Calculated properties

We ran r²SCAN+D3(BJ) on Ti3SeS5 (R3) (with the lattice vectors of Zr3SeS5) and found that its calculated energy band gap is 0.42 eV.